Computed values

α-cristobalite SiO2(101) with 4.9 single silanols per nm², band of the O-H stretch of OH bonded to Si (2 modes per cell) at the reacting site before the step O-H* + SiMe2(NMe2)2 → O-SiMe2(NMe2)* + HNMe2, 1.6 nm² cell by r2SCAN+rVV10 (remark: such values missed their lab check in r2SCAN+rVV10) -> intensity-weighted band centre (harmonic) 3773 cm⁻¹, anharmonic frequency (Morse estimate) 3582 cm⁻¹, harmonic frequency with H replaced by D 2748 cm⁻¹
Si(001)-(2×1):H surface, band of the rock of BH2 bonded to two Si (one mode per cell) at the reacting site after the step BH3(g) + H* → BH2* + H2(g) (at a surface Si atom), computational cell 2.4 nm² in area by rev-vdW-DF2 (remark: the product may have lower forms) -> harmonic frequency ω 541 cm⁻¹
β-silicon nitride [P6₃/m], (Si(N) + Ti(Si)) complex, charge +3, Cs symmetry, local vibrational mode: the highest of 4, mainly a stretch of N-Si by RPBE at r2SCAN's lattice (remark: may lie within the host's longitudinal optical band) -> harmonic frequency ω 1132 cm⁻¹